First-principles data

Al$_{2}$PtCo$_{2}$IrMn$_{2}$ (Imma, orthorhombic); SevenNet-l3i5 (machine-learned potential); Hill shear modulus 46.52 GPa; modulus of elasticity (Hill average) 129.2 GPa; Poisson's ratio (Voigt–Reuss–Hill average) 0.389; polycrystalline longitudinal sound velocity 4.951 km s⁻¹; polycrystalline shear wave velocity 2.113 km s⁻¹; elastic-constant Debye temperature T$_{D}$ 299.9 K
Ru$_{9}$ScY$_{2}$ (R$\bar{3}$m, rhombohedral); SevenNet-0 (machine-learned potential); Hill shear modulus 27.93 GPa; modulus of elasticity (Hill average) 80.17 GPa; elastic tensor component C$_{11}$ 255.5 GPa; elastic tensor component C$_{12}$ 188.7 GPa; elastic tensor component C$_{13}$ 172.0 GPa; elastic tensor component C$_{33}$ 283.6 GPa
RuAsTe (P2$_{1}$, monoclinic); PET-OMat-S (machine-learned potential); Hill shear modulus 75.99 GPa; modulus of elasticity (Hill average) 188.3 GPa; Poisson's ratio (Voigt–Reuss–Hill average) 0.239; polycrystalline longitudinal sound velocity 5.162 km s⁻¹; polycrystalline shear wave velocity 3.024 km s⁻¹; elastic-constant Debye temperature T$_{D}$ 366.4 K
ScSrSb (I4/mmm, tetragonal); SevenNet-l3i5 (machine-learned potential); Hill shear modulus 18.77 GPa; modulus of elasticity (Hill average) 49.01 GPa; elastic tensor component C$_{11}$ 65.04 GPa; elastic tensor component C$_{12}$ 42.51 GPa; elastic tensor component C$_{13}$ 27.31 GPa; elastic tensor component C$_{33}$ 58.41 GPa
Al$_{12}$CuCo (R$\bar{3}$, rhombohedral); MACE-MPA-0 (machine-learned potential); Hill shear modulus 24.66 GPa; modulus of elasticity (Hill average) 68.03 GPa; elastic tensor component C$_{11}$ 126.1 GPa; elastic tensor component C$_{12}$ 79.72 GPa; elastic tensor component C$_{13}$ 78.85 GPa; elastic tensor component C$_{33}$ 118.9 GPa
Al$_{3}$ZnAsSe$_{4}$ (P1, triclinic); PET-MAD-S 1.6+D3(BJ) (machine-learned potential); Hill shear modulus 30.18 GPa; modulus of elasticity (Hill average) 74.46 GPa; Poisson's ratio (Voigt–Reuss–Hill average) 0.234; polycrystalline longitudinal sound velocity 4.538 km s⁻¹; polycrystalline shear wave velocity 2.676 km s⁻¹; elastic-constant Debye temperature T$_{D}$ 308.1 K
PtFeSe$_{4}$ (P2$_{1}$/c, monoclinic), same cell size and shape as FeNiSe$_{4}$; PET-OMat-S (machine-learned potential); Hill shear modulus 72.58 GPa; modulus of elasticity (Hill average) 188.8 GPa; Poisson's ratio (Voigt–Reuss–Hill average) 0.301; polycrystalline longitudinal sound velocity 5.226 km s⁻¹; polycrystalline shear wave velocity 2.790 km s⁻¹; elastic-constant Debye temperature T$_{D}$ 362.1 K
VCo$_{2}$Si$_{2}$ (I4/mmm, tetragonal); PET-OMat-S (machine-learned potential); Hill shear modulus 61.17 GPa; modulus of elasticity (Hill average) 165.5 GPa; elastic tensor component C$_{11}$ 254.9 GPa; elastic tensor component C$_{12}$ 167.7 GPa; elastic tensor component C$_{13}$ 132.2 GPa; elastic tensor component C$_{33}$ 315.9 GPa